Simulation summary

## Rh₅Ag (P4/mmm), at p = 4 GPa
GGA-PBEsol results
lowest zone-center optical phonon frequency (negative if imaginary): 88.36 cm-1

## ordered In₀.₈Ga₀.₂As₀.₆Sb₀.₄ (Cm)
SevenNet-l3i5+D3(BJ) (machine-learned potential) results
lowest zone-center optical phonon frequency (negative if imaginary): 31.87 cm-1

## potassium niobate (KNbO₃) (Amm2), (010)-plane biaxial strain: -1.6%
r²SCAN+D3(BJ)-ATM results
lowest zone-center optical phonon frequency (negative if imaginary): 158.4 cm-1
orientationally averaged electronic relative permittivity εr,∞: 4.966
isotropically averaged refractive index n(λ → ∞): 2.228
measured: unstrained KNbO3 (Amm2): electronic permittivity 4.69, refractive index 2.3

## ordered Cd₀.₄Zn₀.₆S₀.₆Se₀.₄ (R3m)
PET-OMat-S (machine-learned potential) results
lowest zone-center optical phonon frequency (negative if imaginary): 31.63 cm-1
direction-averaged lattice contribution to the thermal conductivity at room temperature: 4.880 W/mK
phonon thermal conductivity perpendicular to the c-axis at room temperature: 5.390 W/mK
c-axis component of the lattice thermal conductivity tensor at room temperature: 3.860 W/mK
average lattice thermal conductivity of the isotopically pure crystal at room temperature: 4.995 W/mK

## ZrAg₃ (P6₃/mmc)
PET-MAD-S 1.6 (machine-learned potential) results
lowest zone-center optical phonon frequency (negative if imaginary): 33.25 cm-1

## Cs₂MgI₂Cl₂ (I4/mmm), -2.25% strain applied along the [100] axis
GGA-PBEsol results
lowest zone-center optical phonon frequency (negative if imaginary): 34.56 cm-1
orientationally averaged electronic relative permittivity εr,∞: 3.302
isotropically averaged refractive index n(λ → ∞): 1.817

## BaLaAl2O6 (Fm-3m)
GGA-PBEsol results
lowest zone-center optical phonon frequency (negative if imaginary): 78.96 cm-1

## MgBe₂Zn₂S₅ (R3m)
PET-OMAD-S (machine-learned potential) results
lowest zone-center optical phonon frequency (negative if imaginary): 45.99 cm-1
direction-averaged lattice contribution to the thermal conductivity at room temperature: 15.37 W/mK
phonon thermal conductivity perpendicular to the c-axis at room temperature: 19.59 W/mK
c-axis component of the lattice thermal conductivity tensor at room temperature: 6.914 W/mK
average lattice thermal conductivity of the isotopically pure crystal at room temperature: 16.10 W/mK

## Mg₂BC₂ (I4/mmm)
HSE06 hybrid DFT results
lowest zone-center optical phonon frequency (negative if imaginary): 229.7 cm-1

## K2CaCdSb2 (P-4m2), -1.2% uniaxial strain along [100]
GGA-PBEsol results
lowest zone-center optical phonon frequency (negative if imaginary): 70.67 cm-1

## RbRhSe2 (R-3m)
GGA-PBEsol results
lowest zone-center optical phonon frequency (negative if imaginary): 74.88 cm-1

## SrPt₂In₂ (I4/mmm)
HSEsol results
lowest zone-center optical phonon frequency (negative if imaginary): 81.55 cm-1

## Ba2AsCl (P4/mmm)
PET-MAD-S 1.6 (machine-learned potential) results
lowest zone-center optical phonon frequency (negative if imaginary): 50.44 cm-1

## K₃Na₆As₂P (Immm), (010)-plane biaxial strain: +3%
r2SCAN meta-GGA results
lowest zone-center optical phonon frequency (negative if imaginary): 37.99 cm-1

## ordered In₀.₂₅Al₀.₇₅Sb (Pmm2), +0.8% strain applied along the [100] axis
r2SCAN meta-GGA results
lowest zone-center optical phonon frequency (negative if imaginary): 49.05 cm-1
orientationally averaged electronic relative permittivity εr,∞: 11.15
isotropically averaged refractive index n(λ → ∞): 3.339

## BaZnAlSi₂ (I4̄m2)
PET-MAD-S 1.6 (machine-learned potential) results
lowest zone-center optical phonon frequency (negative if imaginary): 104.5 cm-1

## ordered LiAlS₀.₅Se₁.₅ (C2)
PET-OMAD-S (machine-learned potential) results
lowest zone-center optical phonon frequency (negative if imaginary): 76.20 cm-1

## TaCu₅Al₄ (P4/mmm)
HSEsol results
lowest zone-center optical phonon frequency (negative if imaginary): 71.82 cm-1

## YZr₂N₃ (I4/mmm), (001)-plane biaxial strain: +1%
SevenNet-0 (machine-learned potential) results
lowest zone-center optical phonon frequency (negative if imaginary): 124.8 cm-1

## Hf₅Au (P4/mmm)
GGA-PBEsol results
lowest zone-center optical phonon frequency (negative if imaginary): 55.32 cm-1

## InAl3P3As (Pmm2), +1.5% biaxial strain in the (001) plane, other dimensions held
r2SCAN meta-GGA results
lowest zone-center optical phonon frequency (negative if imaginary): 76.97 cm-1
orientationally averaged electronic relative permittivity εr,∞: 8.146
isotropically averaged refractive index n(λ → ∞): 2.854

## CaWO4 (I41/a), -3% uniaxial strain along [001]
r2SCAN meta-GGA results
lowest zone-center optical phonon frequency (negative if imaginary): 91.26 cm-1

## Sr2TeI2 (P-3m1), +2% biaxial strain in the (0001) plane
r²SCAN+D3(BJ) results
lowest zone-center optical phonon frequency (negative if imaginary): 44.90 cm-1

## Al5AsSb4 (R3m), +3% uniaxial strain along [1-100], other dimensions held
r2SCAN meta-GGA results
lowest zone-center optical phonon frequency (negative if imaginary): 41.07 cm-1